At the r2SCAN meta-GGA level, a Si dangling bond (backed by three Si) near the interface of SiO2 on Si(001) under 1.5% biaxial compression (0.9 Å into the Si from interface 2) (remark: one site in one model; shallow levels aren't counted) shows a stable charge with the Fermi level at the VBM of Si of 0.00 e and a stable charge with the Fermi level at the CBM of Si of -1 e.

At the transition-state theory on rev-vdW-DF2//r2SCAN+rVV10 level, HfCl4 adsorbed on bare WC(0001), ending in W (0.88 nm² cell, gas at 10 Pa) (remark: not checked against measurements; a lower, reacted state exists; the adsorbed molecule has a nearly broken bond) shows a log10 of the equilibrium fractional coverage by the intact molecule, ignoring reactions (250 °C) of 0.0.

At the collision theory for hard spheres 5 Å across level, the gas-phase oxidative addition RhCl(PF3) + HI → RhHClI(PF3) (remark: not checked against measurements; no saddle was found, and the real rate may be far lower; needs a change of spin, so may be far slower; may be far slower at low pressure) shows a log10 of an upper bound on the rate constant in cm³ molecule⁻¹ s⁻¹ (100 °C, singlet path, high-pressure limit) of -9.6, a log10 of an upper bound on the rate constant in cm³ molecule⁻¹ s⁻¹ (200 °C, singlet path, high-pressure limit) of -9.6, a log10 of an upper bound on the rate constant in cm³ molecule⁻¹ s⁻¹ (300 °C, singlet path, high-pressure limit) of -9.5 and a log10 of an upper bound on the rate constant in cm³ molecule⁻¹ s⁻¹ (400 °C, singlet path, high-pressure limit) of -9.5.

At the PBEsol on r2SCAN+rVV10 geometries level, an isolated AlN(10-10) slab of 6 cation planes built from the P6_3mc wurtzite phase (2×1 cell, with 4 H2O taken up on each face per 31 Å² cell) (remark: the same calculation in r2SCAN+rVV10 missed its lab check) shows a surface energy (mean of both faces, relative to the crystal and free H2O at 0 K) of -2.35 J/m2 and an energy change from the bare film (per H2O taken up, negative if favorable) of -2.262 eV.

At the DFT (PBEsol) level, Cu_1 on Al(100) (remark: the same calculation in r2SCAN+rVV10 missed its lab check on barriers) shows a hopping diffusion barrier in the easiest direction of 1.128 eV and a barrier for exchange with a surface atom of 0.339 eV.

According to r2SCAN+rVV10, HfO2 (polar orthorhombic Pca2₁) doped with Be on 3.12% of the cation sublattice and charge-balanced by vacancies on 1.56% of O sites ((001) film at +2% biaxial strain, one quasi-random Hf31BeO63 cell, single domain, axis 1 the long one and 3 along the polarization as counted from fluorite) has a clamped-ion piezoelectric constant e33 of 0.54 C/m², an internal-strain part of the piezoelectric constant e33 of -2.86 C/m² and a clamped-ion elastic constant C33 of 429 GPa.

According to HSE06 hybrid DFT, Na at the C position in 4H-silicon carbide (4H polytype, hexagonal (h) C site, charge +3, Na relaxed off the site, like an interstitial beside a vacancy) (remark: from a small supercell, whose images affect the defect strongly) has an on-site force constant of Na (softest direction) of 4.5 eV/Å², an on-site force constant of Na (intermediate direction) of 11.3 eV/Å² and an on-site force constant of Na (stiffest direction) of 15.0 eV/Å².

At the r2SCAN meta-GGA level, an O atom (bonded to 2 Ga and 2 Zn; 2.66 Å from the defect) at an O vacancy holding two H (charge 0; as two H on metals; the missing O was bonded to 2 Ga and 2 Zn; nearest metals Zn at 1.8 Å, Ga at 2.0 Å, Ga at 2.1 Å, Zn at 2.3 Å and Ga at 3.3 Å) in amorphous GaZnO_x (Ga/Zn = 5/1) (remark: such values missed their lab check; a learned potential made the glass) shows a quadrupole coupling C_Q of ¹⁷O of -3.33 MHz and a field-gradient asymmetry η of 0.74.